DFT results

We ran GGA-PBE on the (11-20) face of Ga5P2As3 (R3m) (6.0 Å slab) and found that its mean nearest-neighbour (NN) spacing is 2.420 Å, its film thickness t from the outermost nuclear positions is 4.573 Å and its minimum nearest-neighbour distance is 2.345 Å.

When Sc2MgZnAl2O8 (Imm2) is calculated with SCAN, the computed bandgap is 4.57 eV.

We ran r²SCAN+rVV10 on the (11-20) surface of NiTeSe (P3m1) (5.5 Å film) and found that its density of states N(E) averaged over approximately E_F ± 0.2 eV is 0.636 states/eV per atom.

When Li18Si3Ge5 (P3m1) is calculated with GGA-PBE, the computed bandgap is 0.00 eV.

We ran GGA-PBEsol on Zn on the Mg site (Zn_{Mg}) (site 2 of 3) in MgSi (P-1) (1/18 substitution) and found that its density of states N(E) averaged over approximately E_F ± 0.4 eV is 0.280 states/eV per atom.

When a neutral In-on-As antisite defect (In_{As}) in In2Ga2P3As (Pmm2) (32-atom cell, chemical potentials of the pure elements) is calculated with SevenNet-0 (machine-learned potential), the formation energy E_f is 1.53 eV.

When HfZrN2 (P4/mmm) ((001) biaxial strain, ε_∥ = -0.8%) is calculated with MS2, the density of states N(E) averaged over approximately E_F ± 0.4 eV is 0.292 states/eV per atom.

When Na9Sb2P (Immm) is calculated with GGA-PBEsol (remark: doubtful), the directionally averaged hole effective mass (harmonic mean) is 0.172 m₀.

When Cu on the Mn site (Cu_{Mn}) in LiMnPO4 (I-4) (1/5 substitution) is calculated with vdW-DF-cx (remark: doubtful: the moment doesn't fit the electron count, so bands are partly filled on this k-mesh), the total spin moment per cell is 19.89 μ_B and the max. atomic spin moment m_s is 4.433 μ_B.

When Si substituting for N (site 5 of 6) in ScAl5N6 (Cm) (1 in 18) is calculated with revTPSS, the total spin moment per cell is 1 μ_B and the max. atomic spin moment m_s is 0.203 μ_B.

When the (11-20) surface of hexagonal diamond Si (P63/mmc) (9.6 Å film, hydrogen-capped) is calculated with PW91, the CBM depth below vacuum is 3.49 eV.

We ran optB88-vdW on the (100) face of HfO2 (P42/nmc) (10.8 Å slab) and found that its CBM depth below vacuum is 2.27 eV. As measured, HfO2 (phase not stated) has an electron affinity of 2.5 eV.